Simulation summary

* Hf2Ir3In2 in R-3m: DFT-r2SCAN mean Bader basin volume (Hf) 12.8 Å³, mean Bader basin volume (Ir) 22.8 Å³, mean Bader basin volume (In) 18.9 Å³
* Cs2UTeI5 in I4mm, No. 107: r²SCAN+U mean Bader basin volume (Cs) 42.9 Å³, mean Bader basin volume (U) 21.4 Å³, mean Bader basin volume (Te) 54.1 Å³, mean Bader basin volume (I) 52.5 Å³
* Li4Tl3Pb in I4/mmm, No. 139: DFT-r2SCAN mean Bader basin volume (Li) 4.0 Å³, mean Bader basin volume (Tl) 37.2 Å³, mean Bader basin volume (Pb) 40.7 Å³
* AgAu3Zn8 in Fmmm, No. 69: DFT-r2SCAN mean Bader basin volume (Ag) 19.2 Å³, mean Bader basin volume (Au) 22.3 Å³, mean Bader basin volume (Zn) 14.1 Å³
* CrNb2O6 in C2/c, No. 15: r²SCAN+U mean Bader basin volume (Cr) 15.4 Å³, mean Bader basin volume (Nb) 9.2 Å³, mean Bader basin volume (O) 14.0 Å³
* Cu4AuBi in F-43m: DFT-r2SCAN mean Bader basin volume (Cu) 12.3 Å³, mean Bader basin volume (Au) 20.2 Å³, mean Bader basin volume (Bi) 20.4 Å³
* K2TlScBr6 in R3, No. 146: r²SCAN+rVV10 mean Bader basin volume (K) 22.6 Å³, mean Bader basin volume (Tl) 31.8 Å³, mean Bader basin volume (Sc) 10.4 Å³, mean Bader basin volume (Br) 42.1 Å³
* Cs2UNp2S6 in C2/m: r²SCAN+rVV10 mean Bader basin volume (Cs) 38.0 Å³, mean Bader basin volume (U) 20.1 Å³, mean Bader basin volume (Np) 21.1 Å³, mean Bader basin volume (S) 33.0 Å³
* K6(SeO5)(SeO4) in P41212, No. 92: DFT-r2SCAN mean Bader basin volume (K) 19.6 Å³, mean Bader basin volume (Se) 8.2 Å³, mean Bader basin volume (O) 17.0 Å³
* Sr2Pd2Ag3 in C2/m: DFT-r2SCAN mean Bader basin volume (Sr) 19.1 Å³, mean Bader basin volume (Pd) 25.9 Å³, mean Bader basin volume (Ag) 22.7 Å³
* PdPtAl2 in P21, No. 4: DFT-r2SCAN mean Bader basin volume (Pd) 21.0 Å³, mean Bader basin volume (Pt) 25.5 Å³, mean Bader basin volume (Al) 5.7 Å³
* ScAgZn4 in P6/mmm: DFT-r2SCAN mean Bader basin volume (Sc) 11.5 Å³, mean Bader basin volume (Ag) 19.4 Å³, mean Bader basin volume (Zn) 16.4 Å³